Computed values

- Y3NiIn3Si2 (space group #157), neutral yttrium vacancy defect, 27 atoms per supercell: r²SCAN average outward displacement of the defect's nearest neighbors -0.043 Å, largest displacement magnitude among host-lattice atoms 0.161 Å
- Hf3S4Se2 (space group #157), neutral sulfur vacancy defect (site 1 of 2), 27 atoms per supercell: r2SCAN+D3(BJ) average outward displacement of the defect's nearest neighbors 0.329 Å, largest displacement magnitude among host-lattice atoms 0.334 Å
- SrCa2Zn2Ga2 (space group R-3m), neutral Zn-on-Ga antisite, 28-atom cell: r²SCAN average outward displacement of the defect's nearest neighbors 0.011 Å, largest displacement magnitude among host-lattice atoms 0.079 Å
- Mn3FeNi12 (space group #65), neutral iron-on-manganese antisite (site 2 of 2), 32 atoms per supercell: r²SCAN average outward displacement of the defect's nearest neighbors -0.021 Å, largest displacement magnitude among host-lattice atoms 0.021 Å
- TiAl7 (space group #225), neutral titanium-on-aluminum antisite (next to 10 Al and 2 Ti), 32 atoms per supercell: r²SCAN average outward displacement of the defect's nearest neighbors -0.007 Å, largest displacement magnitude among host-lattice atoms 0.082 Å
- Cr4NiGaS8 (space group #119), neutral sulfur vacancy defect (next to 3 Cr and 1 Ni), 28 atoms per supercell: r²SCAN (remark: doubtful) average outward displacement of the defect's nearest neighbors 0.182 Å, largest displacement magnitude among host-lattice atoms 0.494 Å
- ZrNbMoIr (space group #216), neutral zirconium-on-iridium antisite, 32 atoms per supercell: r²SCAN average outward displacement of the defect's nearest neighbors 0.059 Å, largest displacement magnitude among host-lattice atoms 0.064 Å
- TiTa3V8 (space group #156), neutral vanadium vacancy defect (site 2 of 4), 36 atoms per supercell: r²SCAN average outward displacement of the defect's nearest neighbors -0.180 Å, largest displacement magnitude among host-lattice atoms 0.193 Å
- CdSiAsP (space group #24), neutral arsenic-on-phosphorus antisite, 32 atoms per supercell: r²SCAN average outward displacement of the defect's nearest neighbors 0.070 Å, largest displacement magnitude among host-lattice atoms 0.089 Å
- Y4Pd3Cu (space group Pmm2), neutral Y vacancy (next to 2 Cu and 5 Pd), 32-atom cell: r²SCAN average outward displacement of the defect's nearest neighbors 0.018 Å, largest displacement magnitude among host-lattice atoms 0.100 Å
- Nb2GaC (space group #160), neutral niobium vacancy defect (site 1 of 2), 28 atoms per supercell: r²SCAN average outward displacement of the defect's nearest neighbors 0.015 Å, largest displacement magnitude among host-lattice atoms 0.114 Å
- NbVFe2 (space group #123), neutral niobium vacancy defect, 32 atoms per supercell: r²SCAN (remark: doubtful) average outward displacement of the defect's nearest neighbors -0.066 Å, largest displacement magnitude among host-lattice atoms 0.112 Å
- Zr5TaZn4 (space group #123), neutral zinc vacancy defect (next to 1 Ta, 5 Zn and 8 Zr), 40 atoms per supercell: r²SCAN average outward displacement of the defect's nearest neighbors -0.044 Å, largest displacement magnitude among host-lattice atoms 0.106 Å
- MgTiPd14 (space group #123), neutral magnesium-on-palladium antisite (site 4 of 5), 32 atoms per supercell: r²SCAN average outward displacement of the defect's nearest neighbors 0.009 Å, largest displacement magnitude among host-lattice atoms 0.153 Å
- M-carbon (C) (space group #12), neutral carbon vacancy (site 3 of 4), 32 atoms per supercell: GGA-PBEsol average outward displacement of the defect's nearest neighbors 0.105 Å, largest displacement magnitude among host-lattice atoms 0.188 Å
- La5Y3Sb8 (space group #166), neutral yttrium-on-lanthanum antisite (site 1 of 3), 32 atoms per supercell: r²SCAN average outward displacement of the defect's nearest neighbors -0.073 Å, largest displacement magnitude among host-lattice atoms 0.074 Å